BaCu2SnS4 (space group P3_121, no. 152); r2SCAN0; formation energy -1.07 eV per atom
Cu2CdSiTeSe3 (space group Cm, no. 8); HSE06 hybrid DFT; lattice thermal conductivity in its best direction at 300 K by the Boltzmann equation in HSE06 3.23 W/(m K)
ScAlO3 (space group R-3, no. 148); r2SCAN meta-GGA; net magnetic moment 0.00 μB per atom
Ca2Cu12Zn5 (space group R-3m, no. 166); r2SCAN meta-GGA; ratio of the second-greatest to the greatest of the three principal plasma energies 0.93; share of sunlight that a flat surface absorbs 20 %; transmittance of daylight through a film 10 nm thick 36.4 %; plasmonic quality −ε1/ε2 at 555 nm 1.33; reflectance at 555 nm 72 %; contrast of the reflectance between polarisations at 555 nm 0 points
Ni3RhGa4 (space group R3, no. 146); DFT (PBEsol); bulk modulus 172 GPa
CuGa3As2Se2(001) (space group P-4m2, no. 115); r2SCAN+rVV10; surface energy 0.48 J/m²
Ca2Au3Ga2(010) (space group Cmcm, no. 63); r2SCAN meta-GGA; work function 4.28 eV
MnCo8 (space group I4/mmm); phonons alone in PBEsol, with the spins held in order, at 300 K; phonon-limited mean free path of electrons at 300 K 17.9 nm; phonon-limited resistivity at 300 K 8.08 μΩ cm
post-titanite CaGe2O5; HSE06 hybrid DFT; calculated least direct gap 4.88 eV
Ni2Ir (space group Cmcm); G0W0@r2SCAN; lifetime of electrons at 2 eV by G0W0 4.0 fs; inelastic mean free path of electrons at 2 eV by G0W0 3.6 nm; inelastic mean free path of electrons at 5 eV by G0W0 1.8 nm; lifetime of holes at 2 eV by G0W0 2.0 fs; inelastic mean free path of holes at 2 eV by G0W0 0.5 nm
Y3ScO6 (space group Ia-3); r2SCAN meta-GGA; calculated band gap 4.33 eV
TiCuSn (space group P6_3mc, no. 186); r2SCAN+rVV10; redness a* less yellowness b* 5.7
Cs2V5O13 (space group I4mm, no. 107); r2SCAN+U; bulk modulus 19 GPa
Sc4S3 (space group Cmmm); r2SCAN meta-GGA; phonon-limited resistivity at 300 K along the best direction in r2SCAN, with any correction for spin-orbit coupling 38.34 μΩ cm
ScTi3 (space group P63/mmc); r2SCAN, with independent particles; film's extinction coefficient k at 193 nm 1.36; film's refractive index n at 193 nm 1.11
ordered Ba1.5Sr0.5CaWO6 (space group P1, no. 1); HSE06 hybrid DFT; calculated band gap with spin-orbit coupling 4.43 eV
Y2CuGe3(113) (space group Fmmm, no. 69); r2SCAN+rVV10; work function 4.15 eV
IO3 (space group P-1, no. 2); Boltzmann equation in r2SCAN+D4; share of the lattice thermal conductivity that is tunnelling between modes at 300 K by the Boltzmann equation in r2SCAN 6.45 %; mean lattice thermal conductivity at 300 K by the Boltzmann equation in r2SCAN 3.36 W/(m K); mean width of the phonons, as a share of their frequency, in r2SCAN with dispersion forces at 300 K 1.9 %; lattice thermal conductivity in its worst direction at 300 K by the Boltzmann equation in r2SCAN 1.48 W/(m K); ratio of the lattice thermal conductivity in r2SCAN with dispersion forces at 300 K in the best direction to that in the worst 3.34
Ba3Ag3Cd8(011) (space group Immm, no. 71); r2SCAN meta-GGA; surface energy 0.60 J/m²
SrSb3 (space group C2/m, no. 12); r2SCAN meta-GGA; density 5.70 g/cm³; energy above competing phases -2 meV/atom; cohesive energy 2.97 eV/atom; states at Fermi level 0.14 per eV per atom
Sc6Co2H (space group P21/c); r2SCAN meta-GGA; net magnetic moment 0.00 μB per atom
ScCuSi (space group Pnma, no. 62); r2SCAN meta-GGA; resistivity at 300 K 49.5 μΩ cm
ordered LiMg0.25Hg0.75 (space group Immm, no. 71); r2SCAN meta-GGA; density 7.42 g/cm³; energy above competing phases 26 meV/atom; states at Fermi level 0.27 per eV per atom
MgGaO(BO3) (space group Pnma); DD-r2SCANH with spin-orbit coupling; excess of the least direct gap over the band gap by DD-r2SCANH 0.01 eV
Bi2SbTe3 (space group P-3m1, no. 164); HSE06+D3; calculated band gap 0.00 eV
HgGe2Sb2 (space group R-3m, no. 166); r2SCAN+rVV10; net magnetic moment 0.00 μB per atom
La3SiN (space group Pnma); r2SCAN+rVV10, from the optical spectrum; plasma energy of the free electrons 2.43 eV
Ca2BiH2 (space group I4/mmm, no. 139); HSE06 hybrid DFT; density 4.91 g/cm³; energy above competing phases -46 meV/atom
Ba2ZnO3 (space group C2/c); r2SCAN meta-GGA; density 6.17 g/cm³; energy above competing phases -28 meV/atom; cohesive energy 4.80 eV/atom
Sc5P4Se (space group I4/m, no. 87); r2SCAN meta-GGA; density 3.72 g/cm³; energy above competing phases 4 meV/atom; cohesive energy 5.40 eV/atom; states at Fermi level 0.20 per eV per atom
Cu2BeSiTe4 (space group I-4, no. 82); DD-r2SCANH with spin-orbit coupling; excess of the least direct gap over the band gap by DD-r2SCANH 0.33 eV
Ca8Mg (space group I4/mmm, no. 139); anisotropic Eliashberg theory in r2SCAN; superconducting temperature by anisotropic Eliashberg theory in r2SCAN, with any correction for spin-orbit coupling 0.0 K